Sr2Rh3Sb4 (strontium rhodium antimonide) (Fmmm) by r2SCAN -> enthalpy of formation -0.69 eV atom⁻¹
BaCu3P3 (barium copper phosphide) (Pm-3n) by r2SCAN -> enthalpy of formation -0.47 eV atom⁻¹
Cs2AcPuO6 (cesium actinium plutonium oxide) (Fm-3m) by r2SCAN -> enthalpy of formation -2.67 eV atom⁻¹
LaRhCuSn2 (P4/nmm) by r2SCAN -> enthalpy of formation -0.65 eV atom⁻¹
CsTlCeF6 (cesium thallium cerium fluoride) (P312) by r2SCAN -> enthalpy of formation -3.31 eV atom⁻¹
AmBi2O4Br (P4/mmm) by r2SCAN -> enthalpy of formation -1.97 eV atom⁻¹
Ca2AuP (Amm2) by r2SCAN -> enthalpy of formation -1.06 eV atom⁻¹
intermetallic Sr4PdAg3 (Pmm2) by r2SCAN -> enthalpy of formation -0.37 eV atom⁻¹
FrGeH3 (Pmn2_1) by r²SCAN+rVV10 -> enthalpy of formation -0.19 eV atom⁻¹
BaTe4O9 (C2/c) by r2SCAN -> enthalpy of formation -1.46 eV atom⁻¹
intermetallic Y3Co2 (Pnnm) by r2SCAN -> enthalpy of formation -0.04 eV atom⁻¹
intermetallic YScNiCu (Amm2) by r2SCAN -> enthalpy of formation -0.30 eV atom⁻¹